Relaxed structures from a DFT study of the reaction AlH3(N(CH3)3)* → AlH2(N(CH3)3)* + H* on Al/Ir-terminated IrAl(110) precovered with 2.9 PF3 per nm²

They can include metastable forms and reference structures, such as a clean host or a free molecule. Learned potentials proposed many of the starting structures, and made any amorphous part.

A slab (Al32F9Ir32P3), relaxed in rev-vdW-DF2 with the first 32 atoms held:
76
Lattice="10.4141 0 0 -3.4714 9.8185 0 0 0 25" pbc="T T F"
Ir 0.868 1.227 6
Al 3.471 1.227 6
Ir 6.075 1.227 6
Al 8.678 1.227 6
Al 0 3.682 6
Ir 2.603 3.682 6
Al 5.207 3.682 6
Ir 7.81 3.682 6
Ir -0.868 6.136 6
Al 1.736 6.136 6
Ir 4.339 6.136 6
Al 6.943 6.136 6
Al -1.736 8.591 6
Ir 0.868 8.591 6
Al 3.471 8.591 6
Ir 6.075 8.591 6
Al 0 0 8.126
Ir 2.603 0 8.126
Al 5.207 0 8.126
Ir 7.81 0 8.126
Ir -0.868 2.455 8.126
Al 1.736 2.455 8.126
Ir 4.339 2.455 8.126
Al 6.943 2.455 8.126
Al -1.736 4.909 8.126
Ir 0.868 4.909 8.126
Al 3.471 4.909 8.126
Ir 6.075 4.909 8.126
Ir -2.603 7.364 8.126
Al 0 7.364 8.126
Ir 2.603 7.364 8.126
Al 5.207 7.364 8.126
Ir 0.866 1.223 10.198
Al 8.669 1.213 10.248
Ir 6.021 1.266 10.234
Ir 7.808 3.679 10.198
Ir 4.343 6.138 10.196
Ir 0.868 8.596 10.196
Al 3.481 8.605 10.248
Ir 6.129 8.553 10.234
Al 3.458 1.225 10.273
Al -0.009 3.668 10.274
Ir 2.598 3.686 10.265
Al 5.209 3.696 10.272
Ir -0.862 6.133 10.265
Al 1.744 6.148 10.273
Al 6.945 6.123 10.273
Al -1.723 8.597 10.272
Ir 2.603 0.005 12.281
Ir 7.812 0.001 12.256
Ir 9.521 2.418 12.272
Ir 6.08 4.91 12.281
Ir 2.625 7.393 12.269
Al 1.682 2.418 12.428
Al 8.662 4.846 12.428
Al 3.511 4.961 12.424
Al 0.037 7.418 12.423
Al 10.396 0.013 12.487
Al 6.962 2.441 12.488
Ir 4.322 2.461 12.496
Ir 0.875 4.919 12.487
Ir -2.591 7.35 12.496
Al 5.176 7.377 12.474
Al 1.759 9.793 12.474
P 0.972 5.06 14.65
P 4.31 2.334 14.663
P 7.708 7.302 14.663
F 5.048 1.136 15.385
F 2.938 2.192 15.434
F 2.375 5.004 15.381
F 8.032 5.963 15.439
F 0.46 6.371 15.376
F 6.332 7.6 15.384
F 4.928 3.497 15.524
F -1.817 8.275 15.521
F 0.222 4.012 15.551
